r2SCAN on r2SCAN+rVV10 geometries predicts that a Cl atom (in Cl3Hf; bonded to Hf) of the adsorbed product of the step O-H* + HfCl4 → O-HfCl3* + HCl on hydroxyl-terminated hexagonal La2O3(0001) with a surface OH density of 10.0 nm⁻² (coverage 0.83 per nm²) (remark: one of several forms of this termination; the surface is metastable, as it has a lower form; the product may have lower forms; a little less sure, as it converged slowly) has a QTAIM charge of Cl in the presence of the core hole, including the hole's charge of 0.06 e and a Bader electron gain ΔN of the adsorbate in response to core ionization (overestimates the transferred charge) of 0.21.
r2SCAN+rVV10//rev-vdW-DF2 gives the reaction 2 RuAl(s) + Ru(dmbd)(CO)3(g) → Al2O3(s) + 3 Ru(s) + 13/2 C(s) + 5/2 CH4(g) (dmbd: 2,3-dimethylbutadiene) (remark: this method missed its lab check, putting depositions too far uphill) a ZPE-uncorrected reaction energy (electronic energies only) of -11.71 eV, a reaction Gibbs energy at 200 °C with all gaseous species at partial pressures of 1 bar of -11.82 eV, a reaction Gibbs energy at 300 °C with all gaseous species at partial pressures of 1 bar of -11.82 eV and a reaction Gibbs energy at 400 °C with all gaseous species at partial pressures of 1 bar of -11.81 eV.
DFT-LDA predicts that polar orthorhombic (Pca21) ZrO2 with Ca on 3.12% of the cation sites and compensating vacancies on 1.56% of the O sites ((111) film at -3% biaxial strain, one quasi-random Zr31CaO63 cell) (remark: not checked against measurements) has a computed band gap Eg (counting any defect levels) of 3.55 eV.
RPA@PBEsol//r2SCAN+rVV10 predicts that pyridine adsorbed on bare Si(100), with buckled dimers (p(2×2)) (coverage 0.85 per nm², intact) (remark: the same calculation in CCSD(T)-corrected RPA+rSE missed its lab check) has an E_ads (negative for stable adsorption) of -1.75 eV.
ωB97M-V//ωB97X-D3(BJ) gives the gas-phase electron-impact dissociative ionization SnCl3I + e⁻ → I⁺ + SnCl3 + 2e⁻ (remark: not checked against measurements) a thermochemical reaction threshold ΔE(0 K) of 12.66 eV.
r2SCAN meta-GGA predicts that an O atom (neighbours Ga at 1.92 Å (which has 4 O), In at 2.05 Å (5 O), In at 2.14 Å (6 O)) in a-InGaO (In:Ga = 1:2) (defect-free, quenched sample 2) (remark: not checked against measurements; a learned potential made the glass) has an O 1s binding energy shift in the initial-state approximation, relative to the O mean in the pristine film of -0.51 eV.
rev-vdW-DF2 predicts that the reaction Al(CH3)Cl2* → Al(CH3)Cl* + Cl* on Rh(111) has a TS Al···Cl distance (bond cleavage) of 2.49 Å, a magnitude of the TS imaginary frequency with the slab atoms held fixed of 64 cm-1, a net QTAIM charge on the adsorbate in the transition state of 0.27 e and a ZPE(TS) − ZPE(reactant state) of -0.01 eV.
BEEF-vdW on rescaled rev-vdW-DF2 geometries predicts that Al in place of one Ni atom 2.0 Å below the ferromagnetic Ni(111) surface (remark: the same calculation in rev-vdW-DF2 missed its lab check on pure metals) has an Al_Ni defect formation energy (μ_Al from solid Al, μ_Ni from ferromagnetic bulk Ni) of -1.62 eV and an energy of segregation from the corresponding site 4.0 Å deep to this site (negative if favorable) of -0.11 eV.
HSE06 hybrid DFT predicts that oxygen vacancy in amorphous In–Zn–O (In:Zn = 1:3) (153-atom sample no. 1) (remark: a learned potential made the glass; not checked against measurements; the RPA puts such levels lower in energy) has a (+2/0) charge transition level below the conduction band minimum, between the most stable site of each charge state of -0.21 eV.
RPBE//rev-vdW-DF2 predicts that SiHN(CH3)2 adsorbate on Si-terminated RhSi(011) with the MnP structure (lattice axes b < a < c) (remark: the same calculation in rev-vdW-DF2 missed its lab check) has a formation energy w.r.t. CH4(g) + NH3(g) + SiH4(g) + H2(g) of 1.14 eV.
r2SCAN+rVV10 gives monoclinic (P21/c) ZrO2 with Ag on 6.25% of the cation sites and compensating vacancies on 4.69% of the O sites (stress-free, one quasi-random Zr30Ag2O61 cell) a monoclinic angle of 99.2 degrees and a volume per cation of 35.21 Å³.
HSE06 hybrid DFT predicts that wurtzite GaN doped with Be on 6.25% of cation sites and charge-compensated by vacancies on 2.08% of the N sites (stress-free, one quasi-random Ga45Be3N47 cell) (remark: not checked against measurements) has a cell length a of 3.170 Å and a unit-cell parameter c of 5.165 Å.
ωB97M-V//ωB97X-D3(BJ) predicts that the gas-phase ion-pair formation e⁻ + CH3CF=CH2 → CH3CCH2⁺ + F⁻ + e⁻ (parent molecule: 2-fluoropropene) (remark: not checked against measurements) has a thermochemical reaction threshold ΔE(0 K) of 9.38 eV.
optB88-vdW//r2SCAN+rVV10 predicts that SiH3(NSi2H6) adsorbed on a full inhibitor layer of (dimethylamino)trimethylsilane (bound by SiMe3(NMe2) → SiC5H14N* + ½ H2; 2.0 per nm²) on bare W(110) (1.48 nm² cell) (remark: not checked against measurements; the inhibitors move aside, over an unknown barrier) has an energy change on adsorption of the intact molecule (negative if bound) of -2.39 eV.
harmonic transition-state theory on optB88-vdW//rev-vdW-DF2 predicts that loss of a C atom from CCHC(C)O* to the Ru(10-15) surface, leaving CCHCO* + C* (remark: the same calculation in rev-vdW-DF2 missed its lab check on barriers) has a log10(kf/s⁻¹) at 200 °C of 0.0, a log10(kf/s⁻¹) at 300 °C of 2.3, a log10(kf/s⁻¹) at 400 °C of 3.9 and a log10 kb (s⁻¹ per site, unit coverages) at 300 °C of 3.3.
CCSD(T)//ωB97X-D3(BJ) gives the gas-phase dissociative electron attachment e⁻ + SiMe(OMe)3 → SiMe(OMe)2 + OCH3⁻ (remark: not checked against measurements) a thermochemical reaction threshold ΔE(0 K) of 3.80 eV.